We ran DFT-r2SCAN on Ti in hcp Ru at the symmetric tilt grain boundary with boundary plane (11-23) and rotation axis [1-100] (one Ru atom replaced by solute per 0.83 nm² of GB, 1.2 Å from the boundary plane) (remark: this method missed its lab check) and found that its energy change on moving the solute from a substitutional site in bulk Ru to the segregation site is -0.44 eV. We ran DFT-r2SCAN on S at the coincidence interface of Ru(0001) with β-Si3N4(0001) (1.58 nm² of interface per solute atom, surface cell ratio 25:3, relative rotation 30°, residual Si3N4 strain 2.6% / 2.6%) (remark: not checked against measurements; an idealized interface, with no sites tried inside the Si3N4) and found that its lowest segregation energy, referenced to a substitutional site in bulk Ru (negative values favour segregation) is -2.60 eV.